Calculated properties

| Formula | Case | Method | Remark | Result |
|---|---|---|---|---|
| TiSi2(001) (Strukturbericht C54, clean surface) | N atom (bonded to 2 C and Ta; N-C 1.45 Å, N-Ta 1.98 Å) of intact adsorbed Ta(NMe2)5, coverage 0.64 × 10¹⁴ cm⁻² | r²SCAN ΔSCF on r²SCAN+rVV10 geometries | not checked against measurements; the thin slab distorts; the surface is metastable, as it has a lower form; at best metastable, as a reacted form is lower | initial-state part of the N 1s shift (relative to N bonded to 2 C and Ta in gaseous Ta(NMe2)5, 1.45, 1.45 and 1.98 Å from its heavy neighbours, after adding the adsorbate-free surface's work function) 0.96 eV |
| clean Cu(111) surface | N atom (bonded to 2 C and Si) of intact adsorbed SiMe(NMe2)3, coverage 1.14 × 10¹⁴ cm⁻² | r²SCAN ΔSCF on r²SCAN+rVV10 geometries | not checked against measurements | initial-state part of the N 1s shift (relative to N bonded to 2 C and Si in gaseous SiMe(NMe2)3, after adding the adsorbate-free surface's work function) 2.28 eV |
| pristine (010) facet of Pnma NiSi (smallest lattice constant b) | N atom (in C6H18N3Sn; bonded to 2 C and Sn) of reacted Sn(NMe2)4 (split into C6H18N3Sn (on Ni and Si) and C2H6N (on Si)), coverage 0.44 × 10¹⁴ cm⁻² | r²SCAN ΔSCF on r²SCAN+rVV10 geometries | not checked against measurements; the thin slab distorts; the surface is metastable, as it has a lower form; other products may be lower | N 1s core-level shift excluding final-state screening (vs. N coordinated to 2 C and one Sn in Sn(NMe2)4 gas, adsorbate-free substrate work function added) 1.17 eV |